Within r²SCAN, an In atom (with a share of the trapped electrons; neighbours O at 2.16, 2.18, 2.19 and 2.27 Å; nearest metal In at 2.83 Å; 2.3 Å from the defect) at an O vacancy holding one H (charge -1; as H on metal; the missing O was bonded to 3 In and 1 Zn; nearest metals In at 1.9 Å, Zn at 2.2 Å, In at 2.3 Å, In at 2.5 Å and Ga at 3.2 Å) in a-In–Ga–Zn–O with cation ratio In:Ga:Zn = 4:1:1 (remark: not checked against measurements; a learned potential made the glass; it may ionize in a larger cell; metals trap two of the electrons, and in HSE06 such forms are almost never as stable as charge +1; without the cell's charged background, about 0.2 eV higher per unit of positive charge; with the core hole its sign may differ) is found to have an initial-state contribution to the In 1s binding energy shift from the average over In atoms in the defect-free film of 0.02 eV and an initial-state contribution to the In 1s binding energy shift, referenced to the same atom with no defect present of -0.23 eV.
An In atom (bonded to 6 O; 2.73 Å from the defect) at interstitial H (charge +1; as a hydroxyl; nearest metals Zn at 2.4 Å, In at 2.6 Å, In at 2.7 Å, In at 2.8 Å and Zn at 2.8 Å) in amorphous oxide of In and Zn in the atomic ratio 5:1 was studied in r²SCAN (remark: not checked against measurements; a learned potential made the glass; without the cell's charged background, about 0.2 eV higher per unit of positive charge; with the core hole its sign may differ), where its initial-state contribution to the In 1s binding energy shift from the average over In atoms in the defect-free film equals -0.20 eV and its initial-state contribution to the In 1s binding energy shift, referenced to the same atom with no defect present equals 0.26 eV.
An In atom (with a share of the trapped electrons; neighbours O at 2.18, 2.21, 2.23 and 2.32 Å; nearest metal In at 3.19 Å; 1.69 Å from the defect) at an O vacancy (charge 0; the missing O was bonded to 3 In; nearest metals In at 1.7 Å, In at 2.0 Å, In at 2.3 Å, Ga at 3.0 Å and Ga at 3.5 Å) in amorphous In-Ga-Zn oxide (In:Ga:Zn = 3:2:1) was studied in r²SCAN (remark: not checked against measurements; a learned potential made the glass; with the core hole its sign may differ), where its initial-state contribution to the In 1s binding energy shift from the average over In atoms in the defect-free film equals 0.30 eV and its initial-state contribution to the In 1s binding energy shift, referenced to the same atom with no defect present equals 0.33 eV.
Within r²SCAN, an In atom (with a share of the trapped electrons; neighbours O at 2.02, 2.06 and 2.16 Å; nearest metal Zn at 2.70 Å; 1.62 Å from the defect) at an O vacancy (charge 0; the missing O was bonded to 1 In, 1 Ga and 1 Zn; nearest metals Ga at 1.6 Å, In at 1.6 Å, Zn at 2.0 Å, In at 3.3 Å and Zn at 3.4 Å) in a-In–Ga–Zn–O with cation ratio In:Ga:Zn = 2:1:2 (remark: not checked against measurements; a learned potential made the glass; with the core hole its sign may differ) is found to have an initial-state contribution to the In 1s binding energy shift from the average over In atoms in the defect-free film of 0.43 eV and an initial-state contribution to the In 1s binding energy shift, referenced to the same atom with no defect present of 0.65 eV.